Crystal  Symmetry  System  Method  one-dimensional root-mean-square displacement of rubidium at 298 K from dispersion-corrected r2SCAN [Å]
RbKPdP$_2$  No. 63  element: Rb  r²SCAN+rVV10, harmonic  0.166